{"formula": "BaVF6", "sg": "R-3m", "case": "In replacing vanadium, dopant: In, 12.5%", "xc": "AM05", "net spin moment of the cell [μB]": 6, "largest spin moment on one atom [μB]": 0.804}
{"formula": "IrAl3", "sg": "P42/mnm", "case": "(100) surface, 16.3 Å film", "xc": "r²SCAN", "work function [eV]": 4.57}
{"formula": "(101)-oriented HfNb2N surface", "sg": "P4/nmm", "case": "film thickness 9.3 Å", "xc": "HSE", "theoretical band gap [eV]": 0.00}
{"formula": "ZrNbGa", "sg": "P4/nmm", "case": "neutral Nb-on-Zr antisite, 24-atom cell", "xc": "vdW-DF3-opt2", "density of states within about 0.4 eV of the Fermi level [states/eV per atom]": 0.794}
{"formula": "InNbO4", "sg": "P2/c", "case": "Bi substituting for Nb, 1 in 4", "xc": "HSE", "theoretical widest gap near the Fermi level [eV]": 3.670, "theoretical gap between filled and empty levels [eV]": 3.670}
{"formula": "(11-20)-oriented AlB2-type chromium diboride surface", "sg": "P6/mmm", "case": "film thickness 4.4 Å", "xc": "LDA", "remark": "doubtful: it includes the strain energy of another functional's geometry", "surface energy [J/m²]": 3.21}
{"formula": "(100)-oriented Sc4TiO4Se4 surface", "sg": "C2/m", "case": "film thickness 6.6 Å", "xc": "HSE", "theoretical band gap [eV]": 0.00}
{"formula": "Sc6ZnBi2", "sg": "P-62m", "xc": "BEEF-vdW", "density of states within about 0.2 eV of the Fermi level [states/eV per atom]": 1.498}
{"formula": "L12 TiIr3", "xc": "PBEsol+DMFT", "largest lasting moment of a d shell in the paramagnet [μB]": 0.052, "largest instantaneous moment of a d shell [μB]": 1.567}
{"formula": "(110)-oriented Ti2WAl surface", "sg": "Fm-3m", "case": "film thickness 11.1 Å", "xc": "AM05", "density of states within about 0.2 eV of the Fermi level [states/eV per atom]": 0.952}
{"formula": "Sc3HfPd4", "sg": "R-3m", "xc": "r²SCAN", "formation energy [eV per atom]": -0.85}
{"formula": "(010)-oriented Ti2Ta2Zn surface", "sg": "Fmmm", "case": "film thickness 8.7 Å", "xc": "r²SCAN", "surface energy [J/m²]": 2.01}
{"formula": "(10-11)-oriented Ni3Cu2 surface", "sg": "R-3m", "case": "film thickness 8.5 Å", "xc": "EAM (force field)", "surface energy [J/m²]": 2.92}
{"formula": "LaPb", "sg": "I41/amd", "xc": "r²SCAN", "formation energy [eV per atom]": -0.74}
{"formula": "(11-20)-oriented Sc4PtCu2Al surface", "sg": "R-3m", "case": "film thickness 4.6 Å", "xc": "HSE", "work function [eV]": 3.42}
{"formula": "Hf2Ti3N4", "sg": "P-3m1", "case": "O replacing N (site 2 of 2), substitution level 1/16", "xc": "HSE", "substitution energy [eV]": -1.45}
{"formula": "Fe2Al", "case": "slab cut parallel to the (0001) plane, thickness ≈ 10 Å, indexed as {111} in the underlying cubic cell, Co substituted for the outermost Fe", "xc": "r²SCAN", "magnetic moment [μB per atom]": 1.49}
{"formula": "SnSi2Ge3", "sg": "P-4m2", "case": "neutral Si vacancy (site 2 of 2), 24-atom cell", "xc": "HSE", "theoretical gap between filled and empty levels [eV]": 0.000}
{"formula": "CaZrTeO6", "sg": "P312", "case": "H replacing O, substitution level 1/18", "xc": "r2SCAN+D3(BJ)-ATM", "net spin moment of the cell [μB]": 1, "largest spin moment on one atom [μB]": 0.145}
{"formula": "gallium (Ga)", "sg": "Cmcm", "case": "(110) face, film thickness 15.7 Å", "measured": "Ga (Cmce): work function 4.25 eV", "xc": "SOGGA", "work function [eV]": 3.99}
{"formula": "CsVS2O8", "sg": "P-3", "xc": "HSE", "theoretical gap between filled and empty levels [eV]": 3.200, "largest spin moment on one atom [μB]": 1.669}
{"formula": "Ti2RhSi2", "sg": "P4/mbm", "case": "(100) surface, 6.1 Å film", "xc": "GGA-PBEsol", "density of states within about 0.2 eV of the Fermi level [states/eV per atom]": 0.814}
{"formula": "ZrSnSSe3", "sg": "Pm", "case": "free-standing 2D crystal, 1 ML", "xc": "LDA", "electron effective mass [electron masses]": 0.55}
{"formula": "Y6In3O2", "sg": "I4/mmm", "xc": "GGA-PBEsol", "bulk modulus [GPa]": 72}
{"formula": "TiNb3C2N2", "sg": "I4/mmm", "xc": "r²SCAN", "density of states within about 0.2 eV of the Fermi level [states/eV per atom]": 0.393}
{"formula": "(11-20)-oriented Sc2In2S surface", "sg": "R-3m", "case": "film thickness 7.0 Å", "xc": "r2SCAN+SOC", "work function [eV]": 3.34}
{"formula": "ordered GaAs0.8Sb0.2", "sg": "I-4", "case": "neutral native As interstitial, 40-atom cell, μ_i = μ_i(pure element)", "xc": "GGA-PBEsol", "formation energy [eV]": 2.93}
{"formula": "(010)-oriented Al5NAs4 surface", "sg": "Cm", "case": "film thickness 3.8 Å", "xc": "r²SCAN", "electron affinity [eV]": 3.40}
{"formula": "ZrSnS3Se", "sg": "Pmn21", "case": "sheet, 5 layers", "xc": "HSE06+D3", "remark": "doubtful", "electron affinity [eV]": 5.99}
{"formula": "Fe3NiSi4", "sg": "R3", "case": "neutral Ni vacancy defect, 32-atom simulation cell", "xc": "LDA", "density of states within about 0.4 eV of the Fermi level [states/eV per atom]": 0.601, "spin polarisation near the Fermi level [%]": -34.17, "net spin moment of the cell [μB]": 7.887, "largest spin moment on one atom [μB]": 1.267}
{"formula": "Ag2Cu4AsPS8", "sg": "Pm", "xc": "PET-OMat-S (machine-learned potential)", "bulk modulus [GPa]": 67}
{"formula": "AuCu4Sn", "sg": "F-43m", "case": "neutral Sn vacancy defect, 24-atom simulation cell", "xc": "vdW-DF2", "density of states within about 0.4 eV of the Fermi level [states/eV per atom]": 0.382}